Computed values

ZrNbCN in P4/mmm, -0.5% axial strain in the [001] direction | vdW-DF-cx (remark: without LO-TO splitting) | maximum zone-center phonon frequency (no LO-TO splitting) 597 cm^-1
zinc metasilicate in C2/m, +2% axial strain in the [010] direction | DFT-PBE | lowest zone-centre optic mode frequency (negative when imaginary) 90.39 cm^-1
InBAl₄N₆ in Cm | DFT-PBE (remark: doubtful: it includes the strain energy of another functional's geometry) | E_form -0.93 eV atom⁻¹
TaWS₂Se₂ in P3m1 | optB88-vdW | calculated E_g 0.00 eV
BaV₂Ga₂O₇ (barium vanadium gallium oxide) in P1 | DFT-r2SCAN | magnetization M 0.33 μB/atom
intermetallic Ni₄AuCuSn₂ in Amm2 | WC | electronic DOS in a window of about ±0.2 eV centered on the Fermi energy 0.586 states/eV per atom
SnReSe₄ (tin rhenium selenide) in P3̄m1, at 1 gigapascals | rev-vdW-DF2 | magnetization M 0.15 μB/atom
SbBN₂ in C2/m, under biaxial strain of +2.4% in the (100) plane | rVV10 | calculated E_g 0.25 eV